With PET-OMAD-S (machine-learned potential), we obtain for Ag1 Cu1 [R-3m] a lowest optical phonon at the zone centre (negative if imaginary) of 104.7 cm⁻¹.
With DFT (PBE), we obtain for La1 Ni4 Pt1 [Cmmm] a mean distance from Pt to its 6 nearest neighbours of 2.605 Å.
Calculations on Sc3 Th1 [Pm-3m] with r2SCAN meta-GGA yield a bulk modulus of 53 GPa.
Calculations on a (110)-oriented surface of FeAl (iron monoaluminide) [Pm-3m] (4.1 Å film) with DFT-LDA yield a density of states within about 0.2 eV of the Fermi level of 0.917 states/eV per atom, a spin polarisation near the Fermi level of -52.98 % and a largest spin moment on one atom of 2.428 μB.